Simulation summary

We ran harmonic transition-state theory on rev-vdW-DF2 on the step RhCl3* + H* → RhCl2* + HCl* on Rh(111) with a preadsorbed H coverage of 11.9 nm⁻² (supercell area of 1.01 nm²) (remark: this method missed its lab check on clean surfaces' barriers; the barrier may be too high, as the path starts above the reactants' lowest state; the barrier may be too low, as DFT didn't follow the whole path; DFT didn't follow the whole path; may be too fast, as any rise to the separated fragments isn't counted) and found that its log10 of the forward rate constant in site⁻¹ s⁻¹ at 200 °C and unit coverages is -3.4, its log10 of the forward rate constant in site⁻¹ s⁻¹ at 300 °C and unit coverages is -0.5 and its log10 of the forward rate constant in site⁻¹ s⁻¹ at 400 °C and unit coverages is 1.6.

When O2 dissociation (O2* → 2 O*) on Ir(111) with 1.2 preadsorbed Cp ligands per nm² (supercell area of 1.61 nm²) is calculated with harmonic transition-state theory on r2SCAN+rVV10//rev-vdW-DF2 (remark: the same calculation in rev-vdW-DF2 missed its lab check on clean surfaces' barriers), the decadic logarithm of the forward rate coefficient in s⁻¹ at 200 °C is 11.0, the decadic logarithm of the forward rate coefficient in s⁻¹ at 300 °C is 11.3, the decadic logarithm of the forward rate coefficient in s⁻¹ at 400 °C is 11.6 and the log10 of the backward rate constant in site⁻¹ s⁻¹ at 300 °C and unit coverages is -10.0.

We ran harmonic transition-state theory on optB88-vdW//rev-vdW-DF2 on the reaction RuF5* → RuF4* + F* on Ru(0001) precovered with 11.8 F per nm² (1.02 nm² cell) (remark: the same calculation in rev-vdW-DF2 missed its lab check on clean surfaces' barriers; an adsorbed state may be short-lived; the barrier may be too high, as the path starts above the reactants' lowest state; may be too fast, as any rise to the separated fragments isn't counted) and found that its decadic logarithm of the forward rate coefficient in s⁻¹ at 200 °C is 5.6, its decadic logarithm of the forward rate coefficient in s⁻¹ at 300 °C is 7.1 and its decadic logarithm of the forward rate coefficient in s⁻¹ at 400 °C is 8.2.